First-principles data

AuIn$_{2}$(100) slab (P4/nmm), 5.3 Å film | PBEsol | electronic density of states near the Fermi level (within about 0.2 eV) 0.402 states/eV per atom
Mn$_{3}$Ge(0001) slab (P6$_{3}$/mmc), 8.2 Å film | PBEsol | electronic density of states near the Fermi level (within about 0.2 eV) 1.488 states/eV per atom | electron spin polarization in an energy window around E$_{F}$ 30.93 % | maximum local spin moment 2.089 μB
orthorhombic chromium monoboride(001) slab, 5.8 Å film | PBE (remark: doubtful) | electronic density of states near the Fermi level (within about 0.2 eV) 0.968 states/eV per atom
WC-type vanadium nitride(11-20) slab, 6.8 Å film | LDA | electronic density of states near the Fermi level (within about 0.2 eV) 0.650 states/eV per atom
MnNiAl$_{2}$(110) slab (P4/mmm), 7.8 Å film | PBE | electronic density of states near the Fermi level (within about 0.2 eV) 0.531 states/eV per atom | electron spin polarization in an energy window around E$_{F}$ -17.65 % | maximum local spin moment 2.671 μB
Zr3CN (R-3), (0001) surface, 15.8 Å film | PBE | electronic density of states near the Fermi level (within about 0.2 eV) 0.675 states/eV per atom
rock-salt YBi (Fm-3m), (110) surface, 11.0 Å film | WC | electronic density of states near the Fermi level (within about 0.2 eV) 0.332 states/eV per atom
GdZnSi(11-20) slab (P-6m2), 6.1 Å film | PBEsol | electronic density of states near the Fermi level (within about 0.2 eV) 0.678 states/eV per atom | electron spin polarization in an energy window around E$_{F}$ -20.54 % | maximum local spin moment 6.867 μB